DFT results

Ti3Fe2Cu (P4/mmm)
functional: r2SCAN
principal EFG component Vzz at the Fe site: 0.06 ×10²¹ V/m²
asymmetry parameter η of the Fe EFG tensor: 0.00
principal EFG component Vzz at the Cu site: -1.60 ×10²¹ V/m²
asymmetry parameter η of the Cu EFG tensor: 0.00
absolute value of the nuclear quadrupole coupling constant of copper: 8.52 MHz
Cu NQR frequency ν_NQR (highest line): 4.26 MHz

Cs2Cu2Si8O19 (P21/m)
functional: HSE06
magnitude of the largest Cu magnetic moment within atomic spheres: 0.77 μ_B

Mn6FeCo (P4/mmm)
functional: r2SCAN
saturation magnetization: 1.01 T
spin polarization at the Fermi level: -31 %

LiBaYCl6 (P-31c)
functional: r2SCAN+rVV10
electron DOS mass mde: 8.8 m_e
300 K effective density of conduction-band states NC: 6.5e+20 per cm³
energy difference between the first and second conduction bands: 0.00 eV
hole effective mass: 8.2 m_e
hole DOS mass mdh: 16 m_e
Nv at 300 K: 1.6e+21 per cm³

Sc4In2CN (P-3m1)
functional: r2SCAN
formation energy: -1.00 eV atom⁻¹

Ce3NiSiS7 (P63)
functional: r2SCAN
mean atomic volume: 21.6 Å³/atom

Cs2GeO3 (P21/c)
functional: r2SCAN shifted to the HSE06 gap
long-wavelength index of refraction: 1.68
high-frequency dielectric constant ε∞: 2.81
index of refraction at 589 nm: 1.70
birefringence in the long-wavelength limit: 0.019
double refraction for 589 nm light: 0.019
Abbe number Vd: 44

LiGaCrO4 (C2/c)
functional: r2SCAN+U
dNN(Cr–O): 1.90 Å
dNN(Ga–O): 1.95 Å
dNN(Li–O): 1.95 Å

Sr3Al2SnGe (Imm2)
functional: r2SCAN
C11: 103 GPa
C12: 16.6 GPa
C13: 20.8 GPa
C22: 70.7 GPa
C23: 20.4 GPa
C33: 88.1 GPa

Hf2ZrNi4As4 (Pm)
functional: r2SCAN
remark: metallic, and in good metals electrons carry most of the heat
ratio of bulk to shear moduli (K/G): 2.14
longitudinal sound velocity: 5.06 km/s
shear wave velocity: 2.71 km/s
average elastic wave velocity vm: 3.03 km/s
Debye temperature: 359 K
lower limit of lattice thermal conductivity: 0.92 W m⁻¹ K⁻¹

PrAg2Si2 (I4/mmm)
functional: r2SCAN
reflectance (λ = 450 nm): 46 %
reflectance (λ = 550 nm): 45 %
reflectance (λ = 633 nm): 47 %
reflectance (λ = 650 nm): 48 %

UPtGa (P-62m)
functional: r2SCAN
mean net atomic charge of U from Bader analysis: 1.54 e
mean net atomic charge of Pt from Bader analysis: -1.65 e
mean net atomic charge of Ga from Bader analysis: 0.11 e

La2Rh3PtP4 (P-4m2)
functional: r2SCAN
shear modulus G: 64.2 GPa
modulus of elasticity: 170 GPa
Poisson's ratio: 0.32
ρ_calc: 8.74 g/cm^3
bulk modulus (K): 158 GPa
AU: 0.50

RaTlBi (P3m1)
functional: r2SCAN + SOC
spin splitting of the valence band: 450 meV
energy separation of the spin-split conduction bands: 490 meV

Co3Ta2S8 (Pbam)
functional: r2SCAN
principal EFG component Vzz at the Ta site: -14.3 ×10²¹ V/m²
asymmetry parameter η of the Ta EFG tensor: 0.12
absolute value of the nuclear quadrupole coupling constant of tantalum: 1095 MHz
Ta NQR frequency ν_NQR (highest line): 234 MHz

CaSn2Br6 (C2/m)
functional: r2SCAN+rVV10 shifted to the HSE06 gap
long-wavelength index of refraction: 2.21
high-frequency dielectric constant ε∞: 4.88
index of refraction at 589 nm: 2.33
birefringence in the long-wavelength limit: 0.092
double refraction for 589 nm light: 0.107
Abbe number Vd: 13